DFT results

* As1 Ba6 Pd2 (C2/m, #12): r²SCAN+rVV10 intraband plasma frequency 1.47 eV, rms band velocity at the Fermi level 2.94 ×10⁵ m/s, resistivity–mean free path product (ρλ) 70.7 ×10⁻¹⁶ Ω m², smallest intraband plasma frequency 1.24 eV, highest plasma frequency ω_p in any direction 1.65 eV, resistivity scaling figure of merit ρλ for the best axis 56.7 ×10⁻¹⁶ Ω m²